First-principles data

Q: What does r²SCAN give for trigonal Sn7Ge3Si2 (P3m1, No. 156)?
A: The volume per atom is 29.4 Å³ per atom.